formula & space group & case & method & result \\
\hline
Mg₃Hf₂ZrN₆ & C2/m, monoclinic & - & GGA-PBEsol & volume 11.1 Å³/atom \\
ordered PtS₀.₂₅Se₁.₇₅ & P3m1, trigonal & neutral vacancy on the Se sublattice (site 4 of 7), simulation box of 36 atoms & vdW-DF-C09 & density of states within about 0.4 eV of the Fermi level 0.253 states/eV per atom \\
Pb₃O₄ & Pbam, orthorhombic & P-on-O substitution (3-fold site), site fraction 1/16 & SevenNet-l3i5 (machine-learned potential) & substitution energy 3.08 eV \\
Mg2LaNbN4 & Pmn21 & Ce substituting for La, 1 in 4 & TM & net spin moment of the cell 0.926 μB; largest spin moment on one atom 0.859 μB \\